Computed values

1. Zn2Ge3O8 (P4332): derived from AMSET without the carriers' screening of phonons (r2SCAN's bands fitted to HSE06's, with spin-orbit coupling), and from the phonons' Boltzmann equation (r2SCAN) dimensionless figure of merit at 900 K, optimised over electron concentration, with the phonon thermal conductivity scaled from 300 K 0.062
2. CdBeSe2 (I-42d): derived from AMSET without the carriers' screening of phonons (r2SCAN's bands fitted to HSE06's, with spin-orbit coupling), and from the phonons' Boltzmann equation (r2SCAN) dimensionless figure of merit at 900 K, optimised over electron concentration, with the phonon thermal conductivity scaled from 300 K 0.164